formula	symmetry	case	functional	remark	result
Fe8Al3	R-3m	(10-11) surface plane, 6.9 Å film	r²SCAN	-	DOS within ~0.2 eV of EF 0.606 states/eV per atom; electron spin polarization in an energy window around EF -39.05 %; largest atomic spin magnetic moment 2.869 μB
EuZn2Sn2	P4/nmm	(100) surface plane, 6.8 Å film	PBEsol	doubtful	DOS within ~0.2 eV of EF 1.079 states/eV per atom
Sr3YZn4	P4/mmm	-	HSE06	-	DOS within ~0.2 eV of EF 0.607 states/eV per atom
Sc2N	-	(001)-oriented slab, about 7 Å thick, with Al for the outermost Sc	HSE06	-	DOS within ~0.2 eV of EF 0.176 states/eV per atom
Co3Ga2Ge2	Immm	(100) surface plane, 7.8 Å film	r²SCAN	-	DOS within ~0.2 eV of EF 0.714 states/eV per atom
Sr2TcO4	I4/mmm	(001) surface plane, 6.4 Å film	HLE17	-	DOS within ~0.2 eV of EF 0.410 states/eV per atom
Hf2NiCu3Al2	P3m1	(11-20) surface, 10.4 Å film	GAM	-	DOS within ~0.2 eV of EF 0.613 states/eV per atom
CoAuSn4	-	(10-10)-oriented slab, about 8 Å thick ({211} on the underlying cubic axes), with In for the outermost Sn	HSE12s	doubtful: a label or description may not fit the structure that was computed	DOS within ~0.2 eV of EF 0.490 states/eV per atom
rock-salt YSe	Fm-3m	(001) surface, 11.4 Å film	WC	-	DOS within ~0.2 eV of EF 0.514 states/eV per atom
Ti2CoZn	P4/mmm	(110) surface plane, 8.5 Å film	PBEsol	-	DOS within ~0.2 eV of EF 1.044 states/eV per atom; electron spin polarization in an energy window around EF 20.36 %; largest atomic spin magnetic moment 0.778 μB
CaNbBi2O8	Cmmm	(010) surface plane, 10.7 Å film	HSE06	-	DOS within ~0.2 eV of EF 0.103 states/eV per atom
Rh6CuAl5	Cmmm	(010) surface, 18.8 Å film	r2SCAN+D3(BJ)-ATM	-	DOS within ~0.2 eV of EF 0.347 states/eV per atom
RuNi2Cu2	R-3m	(11-20) surface plane, 7.7 Å film	r²SCAN	-	DOS within ~0.2 eV of EF 1.069 states/eV per atom
TaW4Ir5	P4/mmm	(110) surface, 7.8 Å film	HSE06	-	DOS within ~0.2 eV of EF 0.654 states/eV per atom
Ti2WCu	P4/mmm	(110) surface plane, 6.7 Å film	r²SCAN	-	DOS within ~0.2 eV of EF 0.996 states/eV per atom
Ca2Rh	I4/mcm	(101) surface plane, 6.9 Å film	PBEsol	-	DOS within ~0.2 eV of EF 0.875 states/eV per atom
Y3Sc7	C2/m	(110) surface plane, 9.0 Å film	LDA	-	DOS within ~0.2 eV of EF 2.210 states/eV per atom
CaMgNi2In4	Amm2	-	N12	-	DOS within ~0.2 eV of EF 0.424 states/eV per atom
Mn2Rh3Sb	P-3m1	(10-10) surface, 3.8 Å film	r²SCAN	-	DOS within ~0.2 eV of EF 0.701 states/eV per atom; electron spin polarization in an energy window around EF 10.00 %; largest atomic spin magnetic moment 4.185 μB
Ti3FeRh2	P4/mmm	-	r2SCAN+rVV10	-	DOS within ~0.2 eV of EF 0.806 states/eV per atom
BaPd2P4	I4/mmm	(100) surface plane, 3.4 Å film	r²SCAN	doubtful	DOS within ~0.2 eV of EF 0.325 states/eV per atom
Hf2VPt	P4/mmm	(110) surface, 4.6 Å film	optB86b-vdW	-	DOS within ~0.2 eV of EF 1.244 states/eV per atom
Cu2Ge	P4/nmm	(100) surface plane, 9.2 Å film	rMS-RPBEl	-	DOS within ~0.2 eV of EF 0.476 states/eV per atom
Zr2Ta2WC5	C2/m	-	vdW-DF3-opt2	-	DOS within ~0.2 eV of EF 0.345 states/eV per atom
Ca3Al2Si2	Immm	(010) surface plane, 6.7 Å film	HSE06	-	DOS within ~0.2 eV of EF 0.434 states/eV per atom
hcp Ba	-	(10-10) surface plane, 11.3 Å film	r²SCAN	-	DOS within ~0.2 eV of EF 1.742 states/eV per atom
Ti3Co2Cu	P4/mmm	(110) surface plane, 4.2 Å film	PBEsol	-	DOS within ~0.2 eV of EF 1.047 states/eV per atom; largest atomic spin magnetic moment 0.000 μB
HfZrB4	P6/mmm	(11-20) surface plane, 6.3 Å film	HSE06	-	DOS within ~0.2 eV of EF 0.290 states/eV per atom
SrAu2ZnGa	I-4m2	(100) surface, 10.7 Å film	r²SCAN	-	DOS within ~0.2 eV of EF 0.520 states/eV per atom
Co3B	Pnma	(100) surface plane, 12.7 Å film	PBEsol	-	DOS within ~0.2 eV of EF 1.012 states/eV per atom; electron spin polarization in an energy window around EF -58.18 %; largest atomic spin magnetic moment 1.597 μB
SrZrPd2	P4/mmm	(110) surface plane, 9.6 Å film	HISS	-	DOS within ~0.2 eV of EF 0.534 states/eV per atom
GeTiSe3	R-3	-	rVV10	-	DOS within ~0.2 eV of EF 0.581 states/eV per atom; electron spin polarization in an energy window around EF 47.45 %; largest atomic spin magnetic moment 0.244 μB